DFT results

With r2SCAN+rVV10, we obtain for C12H9ClMnN8 (space group P-1) a H 1s electron count per atom (filled states) of 0.6, an occupied H 1s band center relative to the valence band maximum of -7.14 eV, a Cl 3p electron count per atom (filled states) of 5.1 and an occupied Cl 3p band center relative to the valence band maximum of -4.37 eV.